When Ge₃Zn₅O₈ in Pm is calculated with PBE, the Ge-site bond length averaged over the 4 nearest neighbours is 2.268 angstrom.

We ran PBEsol on GeSb₂Te₄ in I4̄m2 (external pressure of 1 GPa) and found that its average volume per atom is 30 A^3/atom.